{"compound": "surface step MoOCl4* + B* → MoOCl3* + BCl* on the (110) face of molybdenum", "method": "r2SCAN+rVV10//rev-vdW-DF2", "remark": "this method puts whole depositions too far uphill", "ΔE_rxn (species adsorbed separately) [eV]": -0.24}